DFT results

Crystal & Space group & System & Functional & Remark & Result \\
\hline
Cu2CdGeSe2S2 (010) & Fmm2, #42 & a half layer of Cu termination above Se & r²SCAN & - & outer atoms move out from slab middle (Cu) -0.76 Å \\
GdYCBr2 & P3m1, #156 & - & r2SCAN+rVV10 & - & calculated layer band gap 0.88 eV; calculated layer least direct gap within one spin 0.93 eV \\
iron(III) phosphite (Fe2(HPO3)3) & P63/m, #176 & neutral H vacancy, H-rich & r2SCAN+U & - & unrelaxed formation energy 1.76 eV; change of net moment 1 μB \\
ZnInGaO4 & R3m & Ir on Zn's site & DD-RSH-CAM & further charges may be stable & transition level above valence band (+3/+2) 1.93 eV; transition level below conduction band (+3/+2) 2.54 eV; transition level above valence band (+2/+1) 2.59 eV; transition level below conduction band (+2/+1) 1.88 eV; transition level above valence band (+1/0) 4.28 eV; transition level below conduction band (+1/0) 0.19 eV \\
cubic yttria & Ia-3, #206 & Sb replacing Y, Wyckoff 8a (0, 0, 0), at the chemical potential limit that most favors the defect & r2SCAN with HSE06 band edges & - & formation energy with Fermi level in mid gap 0.80 eV \\
CdAl4P4Se & R3m & neutral Cd vacancy, Cd-rich & r²SCAN & - & formation energy 2.64 eV \\
PdIn & Pm-3m, #221 & neutral In vacancy, In-rich & r²SCAN & ends as Pd on In's site beside a vacancy of Pd & unrelaxed formation energy 1.70 eV; change of net moment 0.0 μB \\
Ca4MgSi2N6 & Fddd, #70 & N vacancy, Wyckoff site 16f, x = 0.12, y = 0.49, z = 0.12 & r2SCAN with HSE06 band edges & - & unpaired electrons (charge +3) 0.00; unpaired electrons (charge +2) 1; unpaired electrons (charge +1) 0.00; unpaired electrons (charge 0) 1; unpaired electrons (charge -1) 0.00 \\